First-principles data

Crystal; Case; Functional; Remark; Result
otherwise hydrogen-covered silicon (001)-(2×1) surface with SB steps in the rebonded configuration; reaction In(CH3)3(g) → In(CH3)2* + CH3* (dissociative adsorption) at two neighbouring rebonded atoms at a step's foot (bare Si and bare Si), periodic surface cell, 4.73 nm²; rev-vdW-DF2//r²SCAN+rVV10; "r2SCAN+rVV10 missed its lab check on barriers; a barrierless path may exist; a lower path may exist"; "activation barrier (from the adsorbed state) 0.25 eV; transition-state energy (relative to the separated reactants) -0.57 eV; reverse barrier 2.65 eV; overall barrier (largest rise from any state to a later one) 0.25 eV"
C diffusion along the Σ19 (116)[1-10] symmetric tilt grain boundary in bcc Mo; -; RPBE; the same calculation in r2SCAN missed its lab check; segregation energy from its most stable site in bulk Mo (negative if bound) -2.24 eV